We ran hybrid DFT (HSE06) on a sheet of Hf4SeS3Te4 (remark: doubtful: it includes the strain energy of another functional's geometry) and found that its alloy formation energy referenced to the corresponding HfSeTe and HfSTe sheets is -2.742 meV per atom.